Calculated properties

## the gas-phase dissociation RuH(CO)4 → RuH(CO)3 + CO
B2GP-PLYP-D3(BJ)//ωB97X-D3(BJ) results
remark: not checked against measurements
bond dissociation energy (BDE) at 0 K: 1.62 eV

## gas-phase dissociation Ge(OH)(acac) → Ge(acac) + OH, acac: acetylacetonato
B2GP-PLYP-D3(BJ)//ωB97X-D3(BJ) results
remark: not checked against measurements
bond dissociation energy (BDE) at 0 K: 4.46 eV

## Br atom loss from gaseous ZnFBr to form ZnF
ωB97M-V//ωB97X-D3(BJ) results
remark: not checked against measurements
bond dissociation energy (BDE) at 0 K: 3.79 eV

## gas-phase dissociation SiMeI → SiI + CH3
r²SCAN-D4//ωB97X-D3(BJ) results
remark: not checked against measurements
bond dissociation energy (BDE) at 0 K: 2.77 eV

## the gas-phase dissociation Si(CH2Ph)(OMe)3 → Si(CH2Ph)(OMe)2 + OCH3
r²SCAN-D4//ωB97X-D3(BJ) results
remark: not checked against measurements
bond dissociation energy (BDE) at 0 K: 4.88 eV

## gas-phase dissociation nOctSH → CH3CH2CH2CH2CH2CH2CH2CH2S + H, parent molecule: 1-octanethiol
ωB97M-V//ωB97X-D3(BJ) results
remark: not checked against measurements
bond dissociation energy (BDE) at 0 K: 3.66 eV

## the gas-phase dissociation WEtCl5 → WEtCl4 + Cl
ωB97M-V//ωB97X-D3(BJ) results
remark: not checked against measurements
bond dissociation energy (BDE) at 0 K: 1.76 eV

## O atom loss from gaseous ZrOBr to form ZrBr
B2GP-PLYP-D3(BJ)//ωB97X-D3(BJ) results
remark: not checked against measurements; a ground state's spin is unsure
bond dissociation energy (BDE) at 0 K: 8.06 eV

## the gas-phase dissociation InF(NH2) → InF + NH2
B2GP-PLYP-D3(BJ)//ωB97X-D3(BJ) results
remark: not checked against measurements
bond dissociation energy (BDE) at 0 K: 0.75 eV

## the gas-phase dissociation SiF3(OMe) → SiF2(OMe) + F
PBE0-D3(BJ)//ωB97X-D3(BJ) results
remark: not checked against measurements
bond dissociation energy (BDE) at 0 K: 6.76 eV

## the gas-phase dissociation GaH2(NH3) → GaH(NH3) + H
PBE0-D3(BJ)//ωB97X-D3(BJ) results
remark: not checked against measurements
bond dissociation energy (BDE) at 0 K: 1.96 eV

## Br atom loss from gaseous GaClBr$_{2}$ to form GaClBr
PBE0-D3(BJ)//ωB97X-D3(BJ) results
remark: not checked against measurements
bond dissociation energy (BDE) at 0 K: 3.48 eV

## the gas-phase dissociation NbO2 → NbO + O
CCSD(T)//ωB97X-D3(BJ) results
remark: not checked against measurements; some of this molecule's thresholds have a large triples correction
bond dissociation energy (BDE) at 0 K: 6.65 eV

## dissociation of gaseous Sr(OH) into Sr and OH
B2GP-PLYP-D3(BJ)//ωB97X-D3(BJ) results
remark: not checked against measurements
bond dissociation energy (BDE) at 0 K: 4.05 eV

## cleavage of the Co(SiH$_{3}$)(CO)$_{2}$–CO bond in gas-phase Co(SiH$_{3}$)(CO)$_{3}$
ωB97M-V//ωB97X-D3(BJ) results
remark: not checked against measurements; far from the other functionals; the double hybrid and the other functionals disagree; a ground state's spin is unsure
bond dissociation energy (BDE) at 0 K: 1.14 eV

## O atom loss from gaseous VOCl$_{3}$ to form VCl$_{3}$
r²SCAN-D4//ωB97X-D3(BJ) results
remark: not checked against measurements
bond dissociation energy (BDE) at 0 K: 6.13 eV